Sc6RuPd5 (Cmmm) | r2SCAN | volume per atom: 17.6 A^3/atom
LaZn2Ga (P63/mmc) | r2SCAN | perceptual lightness L*: 81 | redness (a*): 2 | CIELAB b*: 1 | CIELAB chroma C*: 2
In4GaBi2 (Cmmm) | r²SCAN+rVV10 | bismuth 6s occupation number per atom: 1.8 | band center ε_6s − EF of occupied Bi states: -10.58 eV | bismuth 6p occupation number per atom: 3.0 | band center ε_6p − EF of occupied Bi states: -2.66 eV
Li3MnPdO6 (C2) | r2SCAN | magnetic polarization J: 0.22 T | spin polarization at the Fermi level: 99 %
K5TcO6 (C2/m) | HSE06 | calculated direct band gap: 2.91 eV | calculated energy gap including spin-orbit interaction: 2.87 eV
K3ScZr2S6 (C2/m) | r2SCAN | potassium 3p occupation number per atom: 6.0 | band center ε_3p − EF of occupied K states: -15.52 eV | scandium 3d occupation number per atom: 1.7 | zirconium 4d occupation number per atom: 2.8 | sulfur 3p occupation number per atom: 4.9 | band center ε_3p − EF of occupied S states: -4.35 eV
Sc6NiRh2 (Fmmm) | r2SCAN | magnetic polarization J: 0.23 T | spin polarization at the Fermi level: 28 %
Ca2ScNbO6 (C2/m) | r2SCAN | minimum niobium–oxygen bond distance d_min: 1.99 Å | minimum scandium–oxygen bond distance d_min: 2.08 Å | minimum calcium–oxygen bond distance d_min: 2.32 Å
BaCa2CuF8 (P-1) | r²SCAN+U | barium 5p occupation number per atom: 5.9 | DOS-weighted average of E − E_VBM over occupied Ba 5p states: -8.73 eV | copper 3d occupation number per atom: 9.1 | DOS-weighted average of E − E_VBM over occupied Cu 3d states: -2.34 eV | fluorine 2p occupation number per atom: 5.8 | DOS-weighted average of E − E_VBM over occupied F 2p states: -1.70 eV
MgV4O8 (C2) | r²SCAN+U | electron effective mass me* along the b direction: 3.2 m_0 | electron effective mass at 4° from the a axis: 4.1 m_0 | me* at 4° from the ab-plane normal: 47 m_0
Zn4Ga4Sn (C2/m) | r2SCAN | distance between nearest zinc atoms: 2.56 Å | distance between nearest gallium atoms: 2.58 Å | minimum zinc–tin bond distance d_min: 2.80 Å
Y3PtIn3Si2 (P-62m) | r2SCAN | ωp: 3.28 eV | Fermi velocity vF (rms): 4.32 ×10⁵ m/s | resistivity–mean free path product (ρλ): 21.7 ×10⁻¹⁶ Ω m² | min. plasma freq.: 2.97 eV | maximum plasma energy ħω_p: 3.42 eV | ρλ along the most favorable axis: 20.2 ×10⁻¹⁶ Ω m²
Sc3HfRh4 (R-3m) | r2SCAN | minimum hafnium–rhodium bond distance d_min: 2.76 Å | minimum scandium–rhodium bond distance d_min: 2.77 Å
lead disulfide (PbS2) (Pa-3) | r²SCAN+rVV10 | DOS effective mass md* of the conduction band: 5.2 m_0 | conduction band effective density of states Nc at 300 K: 3e+20 cm⁻³ | energy distance from the lowest conduction band to the next: 0.00 eV | hole eff. mass: 0.32 m_0 | m*_DOS,h: 0.66 m_0 | valence band effective density of states Nv at 300 K: 1.3e+19 cm⁻³
Ba2BeNpS5 (Cmc2_1) | r²SCAN+rVV10 | minimum beryllium–sulfur bond distance d_min: 2.02 Å | minimum neptunium–sulfur bond distance d_min: 2.61 Å | minimum barium–sulfur bond distance d_min: 3.05 Å
Mn3Co8Si5 (Pm-3m) | r2SCAN | logarithmic volume derivative of the magnetic moment: 0.32 | bulk modulus: 237 GPa
Ba3Fe3TaSi2O14 (P321) | r²SCAN+U | silicon 3p occupation number per atom: 0.9 | DOS-weighted average of E − E_VBM over occupied Si 3p states: -3.83 eV | oxygen 2p occupation number per atom: 5.2 | DOS-weighted average of E − E_VBM over occupied O 2p states: -2.25 eV
CoV3O8 (Iba2) | r²SCAN+U | CBM effective mass: 5.90 m_0
K3HoSi3O9 (Pmn2_1) | r2SCAN | potassium 3p occupation number per atom: 6.0 | DOS-weighted average of E − E_VBM over occupied K 3p states: -11.79 eV | holmium 5d occupation number per atom: 1.2 | DOS-weighted average of E − E_VBM over occupied Ho 5d states: -2.37 eV | silicon 3p occupation number per atom: 0.9 | DOS-weighted average of E − E_VBM over occupied Si 3p states: -3.78 eV
SrTiTaIr2 (I-4m2) | r2SCAN | titanium 3d occupation number per atom: 2.9 | band center ε_3d − EF of occupied Ti states: -2.21 eV | tantalum 5d occupation number per atom: 4.0 | band center ε_5d − EF of occupied Ta states: -2.65 eV | iridium 5d occupation number per atom: 8.0 | band center ε_5d − EF of occupied Ir states: -3.32 eV
Co2OF3 (C2/m) | r²SCAN+U | cobalt 3d occupation number per atom: 7.0 | DOS-weighted average of E − E_VBM over occupied Co 3d states: -3.60 eV | oxygen 2p occupation number per atom: 5.1 | DOS-weighted average of E − E_VBM over occupied O 2p states: -2.87 eV | fluorine 2p occupation number per atom: 5.7 | DOS-weighted average of E − E_VBM over occupied F 2p states: -4.56 eV
C15H8Cl4N2O (P-1) | r²SCAN+rVV10 shifted to the HSE06 gap | long-wavelength refractive index: 1.90 | ε∞: 3.63 | n(589 nm): 1.99 | optical anisotropy Δn in the long-wavelength limit: 0.331 | birefringence at 589 nm: 0.442 | Abbe coefficient: 12
CoCr3(PO4)4 (Pm) | r²SCAN+U | incompressibility: 84 GPa
V2P5 (Pnma) | HSE06 | largest sphere-integrated V moment magnitude: 0.70 μB
CdI2-type vanadium(II) iodide (P-3m1) | HSE06 | calculated energy gap: 3.72 eV
MgHf2ZrRh4 (R-3m) | r2SCAN | volume-normalized absorption cross section of a small nanosphere in water (400–700 nm): 14 μm²/μm³ | volume-normalized absorption cross section of a small nanosphere in water (700–1350 nm): 9.1 μm²/μm³
Ti3NiRh2Ga3 (P-62m) | r2SCAN | Ti 3d contribution to N(EF) in states per eV per Ti atom: 0.33 | Ni 3d contribution to N(EF) in states per eV per Ni atom: 0.25 | Rh 4d contribution to N(EF) in states per eV per Rh atom: 0.080 | Ga 4s contribution to N(EF) in states per eV per Ga atom: 0.007 | Ga 4p contribution to N(EF) in states per eV per Ga atom: 0.12
Sr2Au4Zn3Sn (P-4m2) | r2SCAN | reflectance dip wavelength: 690 nm | reflectivity at the bottom of the spectral dip: 70 %
Mg4Ag2In5 (P2/m) | r2SCAN | volume per atom: 21.8 A^3/atom
La3Pd7As4 (C2/m) | r2SCAN | unscreened intraband plasma energy: 2.35 eV | unscreened plasma energy (minimum over polarisation directions): 1.54 eV | lowest volume plasmon energy Ep: 13.10 eV | solar-weighted absorptance of an optically thick sample: 51 % | T_vis of a 10 nm film: 29 % | spectral extent of optical hyperbolicity: 0.00 eV
silicon dioxide (SiO2) (P-1) | r2SCAN | silicon 3p occupation number per atom: 0.9 | DOS-weighted average of E − E_VBM over occupied Si 3p states: -4.52 eV | oxygen 2p occupation number per atom: 5.2 | DOS-weighted average of E − E_VBM over occupied O 2p states: -2.64 eV
BaMg3Ga2 (Immm) | r2SCAN | volume per atom: 24.6 A^3/atom